Calculated properties

Crystal & Case & Functional & Remark & Result \\
\hline
clean Si(001)-2×1, with its top two layers of Ge & neutral Ge atom on Si's site, 2.36 nm² cell & r2SCAN+rVV10 & this method missed its lab check & E$_{seg}$(9→3), inter-row site, negative = favourable -0.03 eV; third-layer segregation energy under a dimer row, referenced to the ninth layer, negative if favourable -0.02 eV; ΔE$_{seg}$ (L9 → L4, trough site between dimer rows), <0 favourable -0.03 eV; ΔE$_{seg}$ (L9 → L4, sub-dimer-row site), <0 favourable 0.02 eV; energy change on moving the atom from the ninth to the sixth layer 0.00 eV \\
clean silicon(001)-2×1 with its top two layers of germanium & neutral Sn atom on Si's site, 2.36 nm² slab cell & HSE06-D3(BJ)//r2SCAN+rVV10 & r2SCAN+rVV10 missed its lab check & E$_{seg}$(9→3), inter-row site, negative = favourable -0.27 eV; ΔE$_{seg}$ (L9 → L4, trough site between dimer rows), <0 favourable -0.16 eV; ΔE$_{seg}$ (L9 → L4, sub-dimer-row site), <0 favourable 0.06 eV; energy change on moving the atom from the ninth to the sixth layer -0.03 eV \\
clean Si(001)-2×1 terminated by a monolayer of Sb & neutral C atom on Si's site, 2.36 nm² slab cell & HSE06-D3(BJ)//r2SCAN+rVV10 & r2SCAN+rVV10 missed its lab check & E$_{seg}$(9→3), inter-row site, negative = favourable 0.29 eV; third-layer segregation energy under a dimer row, referenced to the ninth layer, negative if favourable -0.72 eV; ΔE$_{seg}$ (L9 → L4, trough site between dimer rows), <0 favourable 0.18 eV; ΔE$_{seg}$ (L9 → L4, sub-dimer-row site), <0 favourable -0.47 eV; energy change on moving the atom from the ninth to the sixth layer -0.04 eV \\
2×1-reconstructed silicon (001) surface passivated with hydrogen & neutral N atom on Si's site, periodic cell with a 2.36 nm² cross section & HSE06-D3(BJ)//r2SCAN+rVV10 & r2SCAN+rVV10 missed its lab check; includes a rearrangement of the surface & segregation energy from the ninth atomic layer to the third atomic layer (between the dimer rows) (negative if favourable) 0.30 eV; segregation energy from the ninth atomic layer to the third atomic layer (under a dimer row) (negative if favourable) -0.57 eV; segregation energy from the ninth atomic layer to the fourth atomic layer (between the dimer rows) (negative if favourable) 0.22 eV; segregation energy from the ninth atomic layer to the fourth atomic layer (under a dimer row) (negative if favourable) -0.27 eV; segregation energy from the ninth atomic layer to the sixth atomic layer (negative if favourable) 0.01 eV \\
clean Si(001)-2×1 terminated by a monolayer of Ge & neutral In atom on Si's site, 2.36 nm² slab cell & HSE06-D3(BJ)//r2SCAN+rVV10 & r2SCAN+rVV10 missed its lab check; its electronic state is in doubt; may include the trapping of the dopant's carrier & E$_{seg}$(9→3), inter-row site, negative = favourable -0.43 eV; ΔE$_{seg}$ (L9 → L4, trough site between dimer rows), <0 favourable -0.34 eV; energy change on moving the atom from the ninth to the sixth layer -0.07 eV \\
clean silicon(001)-2×1 with its top two layers of germanium & neutral Ga atom on Si's site, 2.36 nm² slab cell & RPBE//r2SCAN+rVV10 & r2SCAN+rVV10 missed its lab check & E$_{seg}$(9→3), inter-row site, negative = favourable -0.65 eV; ΔE$_{seg}$ (L9 → L4, trough site between dimer rows), <0 favourable -0.43 eV; ΔE$_{seg}$ (L9 → L4, sub-dimer-row site), <0 favourable -0.27 eV; energy change on moving the atom from the ninth to the sixth layer -0.16 eV \\
clean silicon(001)-2×1 with its top two layers of germanium & neutral P atom on Si's site, 2.36 nm² slab cell & rev-vdW-DF2//r2SCAN+rVV10 & r2SCAN+rVV10 missed its lab check; may include the trapping of the dopant's carrier & E$_{seg}$(9→3), inter-row site, negative = favourable -0.08 eV; third-layer segregation energy under a dimer row, referenced to the ninth layer, negative if favourable -0.47 eV; ΔE$_{seg}$ (L9 → L4, trough site between dimer rows), <0 favourable -0.10 eV; ΔE$_{seg}$ (L9 → L4, sub-dimer-row site), <0 favourable -0.35 eV; energy change on moving the atom from the ninth to the sixth layer -0.09 eV \\